Calculated properties

DFT (PBEsol) predicts that the band of the O-H stretch of weakly hydrogen-bonded OH bonded to Hf and Si (one mode per cell) at the reacting site after the step Si-O-H* + HfCl4 → Si-O-HfCl3* + HCl (earlier: SiCl4 binds at O-H and loses Cl as HCl, then H2O replaces the grafted group's Cl with OH, releasing HCl (three times)) on (101) surface of α-cristobalite SiO2 with 4.9 Q³ silanols/nm² (1.6 nm² cell) (remark: not checked against measurements; the product may have lower forms; rough, from few k-points) has an in-plane infrared intensity Ix + Iy per cell of 340 km/mol.

DFT (PBEsol) predicts that the band of the scissor of CH2 bonded to two C (one mode per cell) at the reacting site after the step N-H* + Ru(EtCp)(dmpd) → N-Ru(EtCp)* + Hdmpd (dmpd = 2,4-dimethylpentadienyl) on (0001)-oriented β-Si3N4 with 6.0 NH2 and 6.0 NH surface species per nm² (1.5 nm² cell) (remark: not checked against measurements; the product may have lower forms) has an integrated IR absorption intensity per cell, polarised along the surface normal of 0.2 km/mol.

rev-vdW-DF2 gives the band of the rock of NH2 bonded to two Hf (2 modes per cell) at the reacting site after the step N-H* + HfCl4 → N-HfCl3* + HCl on aminated monoclinic HfO2(001) with 3.8 bridging NH2 and 3.8 bridging OH per nm² (1.1 nm² cell) (remark: not checked against measurements; the product may have lower forms; less sure, as it couples to atoms that were held) an integrated IR absorption intensity per cell, polarised along the surface normal of 0.4 km/mol.

DFT (PBEsol) gives the band of the rock of CH3 bonded to Si (mixed with the antisymmetric Si-C stretch of CH3 bonded to Si; the 2nd highest in wavenumber of 3 such; 2 modes per cell) at the reacting site after the step SiMe3(NMe2) → SiMe3* + NMe2* on bare Si(100), with buckled dimers (p(2×2)) (1.2 nm² cell) (remark: not checked against measurements; the product may have lower forms) an integrated IR absorption intensity per cell, polarised along the surface normal of 1.5 km/mol.